Computed values

Crystal; Space group; Case; Functional; Remark; Result
Cl on S's site beside Cl on S's site in the same plane in free-standing monolayer 2H-MoS2; -; -; HSE; such sites, shapes and spins missed their lab check; "net spin moment (charge +2) 0.0 μB; net spin moment (charge +1) 1 μB; net spin moment (charge 0) 2 μB"
hexagonal La2O3(0001) hydroxylated to 10.0 OH groups per nm²; -; band of the O-H stretch of OH bonded to three La (2 modes per cell) at the reacting site before the step O-H* + SiMe3(NMe2) → O-SiMe3* + HNMe2, 1.2 nm² cell; GGA-PBEsol; "not checked against measurements; one of several forms of this termination"; infrared intensity (per cell, field normal to the surface) 14 km/mol
polar orthorhombic HfO2 (space group 29) with cation-site Sc at 6.25% and compensating O vacancies on 1.56% of the O sublattice; -; (111) film at +2% biaxial strain, one quasi-random Hf30Sc2O63 cell, uniform polarization reversal with oxygen crossing the cation planes, through Pbcm; r²SCAN; not checked against measurements; "switching barrier 186.6 meV per formula unit; energy of the reversed state relative to the start, with the dopants left in place -3.4 meV per formula unit; spontaneous polarization (half the charge switched along c) 71.9 μC/cm²"
wurtzite AlN; P63mc; carbon–carbon complex (C_{N}–C_{N}), charge +3, spin 1/2, about Cs symmetry, nucleus: Al with 3 N at 1.85 Å and 1 C at 2.24 Å, 3.15 Å from the atom with the most spin, mean of 2 alike; PBEsol on HSE06 geometries; -; "quadrupole coupling eQVzz/h of ²⁷Al 19.1 MHz; net spin on the atom (in its Voronoi cell) 0.022 electrons"
Si(001)-(2×1) surface terminated with hydrogen except at the reaction site; -; band of the rock of GeH3 bonded to Sn (2 modes per cell) at the reacting site after the step Ge2H6(g) → GeH3* + GeH3* (at the two atoms of one dimer (bare Si and bare Sn)), 2.4 nm² cell; GGA-PBEsol; "not checked against measurements; the product may have lower forms"; infrared intensity (per cell, field normal to the surface) 0.2 km/mol
amorphous mixed oxide of indium, gallium and zinc in the atomic proportions 10:1:1; -; "Zn atom (bonded to 4 O; 2.95 Å from the defect) at interstitial H (charge -1; as a hydroxyl; nearest metals In at 2.6 Å, In at 2.6 Å, In at 2.8 Å, In at 2.9 Å and Zn at 2.9 Å)"; r²SCAN; "such values missed their lab check; a learned potential made the glass; metals trap two of the electrons, and in HSE06 such forms are almost never as stable as charge +1; includes a lasting rearrangement of the glass"; "quadrupole coupling C_Q of ⁶⁷Zn 29.0 MHz; field-gradient asymmetry η 0.29"
bare β-Ga2O3 (010) surface; -; "C atom (in C4H12N2Si; bonded to 3 H and N; C-N 1.49 Å; one of 3 alike) of reacted SiH(NMe2)3 (split into C4H12N2Si (on Ga and O), H (on Ga) and C2H6N (on Ga)), coverage 0.73 per nm²"; r2SCAN on r2SCAN+rVV10 geometries; "the surface is metastable, as it has a lower form; other products may be lower"; "Bader charge of C (ground state) 0.28 e; Bader charge of C (with the core hole, counting its charge) -0.82 e; adsorbate's gain of Bader electrons with the core hole (which overstates the charge transfer) 0.17; range of the initial-state C 1s shifts over the like atoms (highest less lowest) 0.10 eV"
Ge; Fd-3m; ordered Si-for-Ge substitution (1 per 16 Ge sites), neutral Ge15Si cell of symmetry F-43m, in shear on (111) along [11-2], other stresses relaxed; r²SCAN; -; "strain energy (at 1.4% shear strain) 0.6 meV/atom; strain energy (at 3.5% shear strain) 4.0 meV/atom; strain energy (at 7% shear strain) 15.6 meV/atom; strain energy (at 10.5% shear strain) 33.7 meV/atom; strain energy (at 14% shear strain) 57.0 meV/atom; strain energy (at 17.5% shear strain) 84.2 meV/atom"
Ga-Zn-O in the amorphous phase (Ga:Zn at. ratio 1:5); -; "O atom (bonded to 3 Ga; 2.82 Å from the defect) at an O vacancy holding one H (charge +1; as H on metal; the missing O was bonded to 2 Ga and 1 Zn; nearest metals Ga at 1.7 Å, Zn at 2.0 Å, Ga at 2.9 Å, Zn at 3.1 Å and Ga at 3.4 Å)"; HSE06 on r2SCAN geometries; "such values missed their lab check; a learned potential made the glass"; quadrupole coupling C_Q of ¹⁷O 5.82 MHz
pristine (10-10)-oriented slab of wurtzite-phase ZnO; -; "Zr atom (in C6H18N3Zr; bonded to 3 N, and to 2 O of the surface) of the adsorbed product of the step Zr(NMe2)4 → Zr(NMe2)3* + NMe2*, coverage 0.75 per nm²"; r2SCAN ΔSCF on r2SCAN+rVV10 geometries; "not checked against measurements; the product may have lower forms; less sure for a transition metal in a compound"; "core-level Zr 3d5/2 binding-energy shift (relative to Zr bonded to 4 N in gaseous Zr(NMe2)4) 1.34 eV; initial-state part of the Zr 3d5/2 shift (relative to Zr bonded to 4 N in gaseous Zr(NMe2)4) 2.38 eV; final-state (screening) part of the Zr 3d5/2 shift (relative to Zr bonded to 4 N in gaseous Zr(NMe2)4) -1.04 eV"
reaction AlH3(N(CH3)3)* → AlH3* + N(CH3)3* on Al/Sc-terminated Al3Sc(111) precovered with 2.5 Me-amd per nm²; -; 2.03 nm² cell, Me-amd: N,N'-dimethylacetamidinate; harmonic transition-state theory on RPBE//rev-vdW-DF2; "the layer rearranges into a higher form than its reference, and a lower one may exist; only an estimate, as no saddle converged; may be too fast, as any rise to the separated fragments isn't counted"; log10 of the reaction probability per collision from the gas (300 °C, if the layer doesn't block it) -6.3
Ga-Zn-O in the amorphous phase (Ga:Zn at. ratio 5:1); -; "O atom (bonded to 3 Ga; 3.46 Å from the defect) at an O vacancy holding one H (charge +1; as H on metal; the missing O was bonded to 3 Ga; nearest metals Ga at 1.7 Å, Ga at 1.8 Å, Ga at 2.6 Å, Ga at 3.3 Å and Ga at 3.4 Å)"; HSE06 on r2SCAN geometries; "such values missed their lab check; a learned potential made the glass; includes a lasting rearrangement of the glass"; quadrupole coupling C_Q of ¹⁷O 4.47 MHz
adsorbate-free 4H-SiC(11-20) surface; -; C atom (bonded to H and 2 C, and to C of the surface) of intact adsorbed aniline, coverage 0.93 per nm²; PBEsol ΔSCF on r2SCAN+rVV10 geometries; not checked against measurements; core-level C 1s binding-energy shift (relative to C bonded to H and 2 C in gaseous aniline, 1.39 and 1.39 Å from its heavy neighbours) 0.69 eV
FE Hf0.5Zr0.5O2(111) (Pca2_1) between (111)-oriented rhodium plates with no voltage across them; -; 6 cation planes thick, ordered alloy, fcc Rh strained to fit the film, abrupt single-domain model, polarization counted from cubic fluorite, with 1 O added for each outermost cation at its top interface, polarized toward the top interface, planes counted from the interface that the polarization points away from; r2SCAN+rVV10; not checked against measurements; "mean cation Bader charge in cation plane 1 2.60 e; mean cation Bader charge in cation plane 2 2.67 e; mean cation Bader charge in cation plane 3 2.67 e; mean cation Bader charge in cation plane 4 2.67 e; mean cation Bader charge in cation plane 5 2.67 e; mean cation Bader charge in cation plane 6 2.66 e"
SiCl2(a) → SiCl(a) + Cl(a) on Si-terminated Mo3Si(110) predosed to a coverage of 11.8 O atoms/nm²; -; 1.35 nm² cell; optB88-vdW//rev-vdW-DF2; "the same calculation in rev-vdW-DF2 missed its lab check on clean surfaces' barriers; the surface itself rearranges; the layer rearranges into a higher form than its reference, and a lower one may exist; the layer has a lower arrangement that the search missed; the saddle has no imaginary mode on a rigid slab"; activation barrier from the adsorbed reactant 0.46 eV
amorphous In-Ga-Zn oxide (In:Ga:Zn = 1:4:1); -; "Ga atom (bonded to 4 O; 3.63 Å from the defect) at an O vacancy (charge 0; the missing O was bonded to 3 Ga; nearest metals Ga at 1.5 Å, Ga at 1.7 Å, Ga at 2.5 Å, Ga at 3.3 Å and Ga at 3.5 Å)"; HSE06 on r2SCAN geometries; "such values missed their lab check; a learned potential made the glass"; quadrupole coupling C_Q of ⁷¹Ga 11.4 MHz
free-standing defect-free H-phase WSe2 monolayer with one Li adatom, at 2% biaxial tensile strain; -; -; r2SCAN+rVV10; this method missed its lab check; "binding energy (at its deepest site, against the free atom, positive if bound) 1.51 eV; energy relative to the free atom (at the transition state for passing through) 1.17 eV; energy relative to bulk Li (at its deepest site) 0.11 eV; energy relative to bulk Li (at the transition state for passing through) 2.79 eV"
amorphous In-Ga-Zn oxide (In:Ga:Zn = 2:1:2); -; "In atom (neighbours O at 1.99, 2.02, 2.15 and 2.18 Å; nearest metal Zn at 3.09 Å; 1.69 Å from the defect) at an O vacancy (charge +2; the missing O was bonded to 2 In and 1 Zn; nearest metals In at 1.7 Å, In at 2.4 Å, Zn at 2.8 Å, Ga at 3.1 Å and Zn at 3.5 Å)"; LAK ΔSCF on r2SCAN geometries; "not checked against measurements; a learned potential made the glass; without the cell's charged background, about 0.2 eV higher per unit of positive charge"; core-level In 3d binding-energy shift (relative to its element's mean in the defect-free film) 0.43 eV
amorphous mixed oxide of indium, gallium and zinc in the atomic proportions 4:1:1; -; "Zn atom (neighbours O at 1.90, 1.98 and 2.12 Å; H at 1.75 Å; nearest metal In at 3.04 Å; 1.75 Å from the defect) at interstitial H (charge -1; as H on metal; nearest metals Zn at 1.8 Å, In at 1.8 Å, Zn at 3.2 Å, Ga at 3.4 Å and Ga at 3.7 Å)"; LAK ΔSCF on r2SCAN geometries; "not checked against measurements; a learned potential made the glass; usually not the lowest form at this charge; includes a lasting rearrangement of the glass; without the cell's charged background, about 0.2 eV higher per unit of positive charge"; core-level Zn 2p binding-energy shift (relative to its element's mean in the defect-free film) -0.10 eV
clean Ir(111); -; gain peak (mostly the Si-H stretch of SiH bonded to three Ir) in the infrared difference spectrum (after less before, reacting groups only, field normal to the surface, 20 cm-1 line width) of the step SiH3* → SiH2* + H* (earlier: SiH4 dissociates at its bond to H), 1.0 nm² cell; r2SCAN+rVV10; "not checked against measurements; one H had left the Si atom beforehand, which the equation doesn't show; the product may have lower forms"; infrared intensity gained (per cell, as that of one line of the same height) 29 km/mol
bismuth in place of an titanium atom in amorphous TiB2; -; mean over sites; PBEsol on r2SCAN geometries; "not checked against measurements; a learned potential made the glass; some hops differ from the host atom's; sites were chosen for an easy hop of the host's atom"; binding energy to a neighbouring Ti vacancy (positive if they attract) 1.10 eV
a-HfO2 with OH coverage of 6.7 nm⁻²; -; F atom (bonded to C) of intact adsorbed CF2, coverage 0.84 per nm²; r2SCAN on r2SCAN+rVV10 geometries; "one small patch, and a learned potential made the glass; partly dissociated, with a bond stretched by over 18%; at best metastable, as a reacted form is lower; a bond of the surface opens"; "Bader charge of F (ground state) -0.69 e; Bader charge of F (with the core hole, counting its charge) 0.05 e; adsorbate's gain of Bader electrons with the core hole (which overstates the charge transfer) 0.30"
titanium silicide (TiSi); Pnma; diffusion of interstitial sulfur, in the slowest direction, along [001]; RPBE + harmonic transition-state theory on rescaled r2SCAN geometries and vibrations; "not checked against measurements; most of the impurity would be trapped at vacancies, so a measured diffusivity would be lower"; "log10 of the diffusivity in m²/s (100 °C) -34.5; log10 of the diffusivity in m²/s (400 °C) -21.8; log10 of the diffusivity in m²/s (800 °C) -16.0; activation energy of diffusion (Arrhenius slope at 400 °C) 2.11 eV; log10 of the diffusion prefactor D0 in m²/s (400 °C) -6.1"
Rh; Fm-3m; randomly distributed Ir_Rh substitutional defects, 25.0 per 100 lattice sites; GGA-PBEsol; -; "typical distance from Ir to the nearest Ir 2.67 Å; typical distance from Ir to the nearest Rh 2.67 Å; typical distance from Rh to the nearest Rh 2.67 Å"